Calculated properties

HSE12s predicts that the (10-10) facet of ordered Sn0.5Ge0.5 (P6_3mc, no. 186) (film thickness: 7.5 Å, termination: H) has a calculated bandgap of 1.34 eV.
DFT-PBEsol predicts that ordered Zr0.2Ti0.8Fe (P4/mmm, no. 123) has an electronic density of states near the Fermi level (within about 0.2 eV) of 0.442 states/eV per atom, a shear modulus (VRH average) of 88.67 GPa, a Young's modulus (Voigt–Reuss–Hill average) of 231.9 GPa, an elastic constant C11 of 380.7 GPa, an elastic constant C12 of 99.04 GPa and an elastic constant C13 of 119.5 GPa.